Compound & Symmetry & Functional & Result \\
\hline
Mo4GaSiC2 & P-6m2 & r2SCAN meta-GGA & Mo 4d orbital occupancy per atom 5.2; normalized first moment of the occupied Mo 4d projected density of states about E_F -3.74 eV; Ga 4s orbital occupancy per atom 1.1; normalized first moment of the occupied Ga 4s projected density of states about E_F -6.80 eV; Ga 4p orbital occupancy per atom 2.1; normalized first moment of the occupied Ga 4p projected density of states about E_F -3.61 eV \\
cubic LaPt₄Sn & F4̄3m & r2SCAN meta-GGA & Sn 5s orbital occupancy per atom 1.6; normalized first moment of the occupied Sn 5s projected density of states about E_F -7.20 eV; Sn 5p orbital occupancy per atom 2.4; normalized first moment of the occupied Sn 5p projected density of states about E_F -3.82 eV \\
monoclinic Tl₂Zn₂Si₈O₁₉ & C2 & r2SCAN meta-GGA & Si 3p orbital occupancy per atom 0.9; centre of gravity of the occupied Si 3p states with respect to the top of the valence band -5.33 eV; O 2p orbital occupancy per atom 5.2; centre of gravity of the occupied O 2p states with respect to the top of the valence band -3.36 eV \\
GdPd2Ge2 & I4/mmm & r2SCAN meta-GGA & Ge 4s orbital occupancy per atom 1.3; normalized first moment of the occupied Ge 4s projected density of states about E_F -9.28 eV; Ge 4p orbital occupancy per atom 2.9; normalized first moment of the occupied Ge 4p projected density of states about E_F -3.46 eV \\
monoclinic Na₃CrPu₂Se₆ & C2/m & r2SCAN meta-GGA & Cr 3d orbital occupancy per atom 4.6; centre of gravity of the occupied Cr 3d states with respect to the top of the valence band -2.65 eV; Pu 6d orbital occupancy per atom 2.0; Pu 5f orbital occupancy per atom 5.3; centre of gravity of the occupied Pu 5f states with respect to the top of the valence band -0.87 eV; Se 4p orbital occupancy per atom 4.7 \\
orthorhombic C₁₂H₂₀Si₂ & C222₁ & r2SCAN+rVV10 & Si 3p orbital occupancy per atom 2.1; centre of gravity of the occupied Si 3p states with respect to the top of the valence band -3.10 eV; C 2p orbital occupancy per atom 3.4; centre of gravity of the occupied C 2p states with respect to the top of the valence band -4.08 eV; H 1s orbital occupancy per atom 0.7; centre of gravity of the occupied H 1s states with respect to the top of the valence band -5.12 eV \\
Ta2WSeS5 & Cm & r2SCAN+rVV10 & Ta 5d orbital occupancy per atom 3.9; W 5d orbital occupancy per atom 4.8; normalized first moment of the occupied W 5d projected density of states about E_F -3.15 eV; Se 4p orbital occupancy per atom 4.3; normalized first moment of the occupied Se 4p projected density of states about E_F -2.84 eV; S 3p orbital occupancy per atom 4.4 \\
rhombohedral CaNiPt₂ & R3̄m & r2SCAN meta-GGA & Ni 3d orbital occupancy per atom 8.9; normalized first moment of the occupied Ni 3d projected density of states about E_F -1.57 eV; Pt 5d orbital occupancy per atom 9.1; normalized first moment of the occupied Pt 5d projected density of states about E_F -3.52 eV \\